compound  symmetry  system  theory  result  experiment
Ti5W3B4N4  Amm2  -  r2SCAN meta-GGA  formation enthalpy -1.21 eV atom⁻¹  -
BeSiO3  Pbcm  -  HSE06 hybrid DFT  computed direct band gap 7.77 eV  -
tetragonal Na7NbSiSe8  P-4  -  G0W0 with the Bethe-Salpeter equation (from r2SCAN)  computed Eg^opt (G0W0+BSE) 2.48 eV; G0W0-BSE energy of the first direct exciton 2.54 eV; computed Eb of the optical-gap exciton 0.85 eV  -
hexagonal Sr2PtCu3  P6/mmm  -  r2SCAN meta-GGA  compression modulus 62 GPa  -
rocksalt CdS  Fm-3m  -  DFT (PBE)  mass density 5.78 g/cm³; atomization energy per atom 2.43 eV atom⁻¹  CdS (P63mc): cohesive energy 128 kcal/mol; CdS (wurtzite, zincblende): density 4.82 g/cm³ (300 K)
CaFe2O4  I-4  -  r2SCAN+U  magnetic moment 0.00 μB per atom  -
NaSrGa2Sn2  P63/mmc  no spin  r2SCAN meta-GGA  modulus of rigidity 29 GPa; modulus of elasticity in tension 70 GPa  -
rhombohedral Tl2Sb2S  R3m  -  r2SCAN+rVV10  formation enthalpy -0.22 eV atom⁻¹  -
orthorhombic LuMnGa  Amm2  -  r2SCAN meta-GGA  magnetic moment 0.00 μB per atom  -
BaMg2  I41/amd  -  DFT (PBE)  formation enthalpy 0.03 eV atom⁻¹  BaMg2 (MgZn2 type (C14), P63/mmc): formation enthalpy -6.4 kJ/mol (298 K)
orthorhombic K4AgInTe4  I222  -  r2SCAN+rVV10  compression modulus 19 GPa  -
AgMnO2  C2/m  -  r2SCAN+U  formation enthalpy -1.40 eV atom⁻¹  -
hexagonal RbLu2ScO5  P-6m2  -  G0W0 with spin-orbit coupling  computed bandgap 5.46 eV  -
Mn2SnSeS3  Amm2  -  HSE06 hybrid DFT  largest atomic magnetic moment 4.45 Bohr magnetons; magnetisation μ0M 0.00 T; lowest energy among non-FM spin configurations, referenced to FM -56 meV per magnetic atom  -
monoclinic Cr2F5  C2/c  -  r2SCAN meta-GGA  magnetic moment 0.00 μB per atom  -
NaInP2  P21  -  r2SCAN+rVV10  formation enthalpy -0.34 eV atom⁻¹  -
orthorhombic Mn2RuPd9  Cmmm  -  r2SCAN meta-GGA  mass density 10.87 g/cm³; energy relative to competing phases 57 meV per atom; atomization energy per atom 4.34 eV atom⁻¹; total density of states (TDOS) at EF 0.65 per eV per atom  -
tetragonal Ba2MnO4F2·H2O  P-42_1m  u: 11.0, double counting: following, kelvin: 600  PBEsol+DMFT at 600 K with U = 11 eV  relative DMFT spectral weight of the magnetic ions at the poorer gap edge (taken as 0 for no gap or a gap set by a wide band) 0.0 %  -
monoclinic MnFe2O4  Cm  -  r2SCAN+U  largest atomic magnetic moment 3.99 Bohr magnetons; magnetisation μ0M 0.76 T; lowest energy among non-FM spin configurations, referenced to FM -120 meV per magnetic atom  MnFe2O4 (Fd-3m): saturation magnetisation 0.5 T (298 K); MnFe2O4 (spinel, Fd-3m): ordered moment 4.6 μB (for Mn, 4.2 K, tetrahedral A site, neutron diffraction)
tetragonal Ra7Rh2O11  I4/mmm  -  DFT (PBEsol)  V/N 17.9 A^3/atom  -
V4O5  C2/m  -  r2SCAN+U  mass density 5.17 g/cm³; energy relative to competing phases 5 meV per atom  -
tetragonal Mn2Rh2N  I4/mmm  -  DFT (PBE)  formation enthalpy -0.14 eV atom⁻¹  -
rhombohedral SrSiF6  R-3m  -  HSE06 hybrid DFT  V/N 11.9 A^3/atom  -
phenacite-type Li2WO4  -  -  DD-r2SCANH with spin-orbit coupling  energy by which the lowest direct gap exceeds the band gap with the DD-r2SCANH functional 0.02 eV  -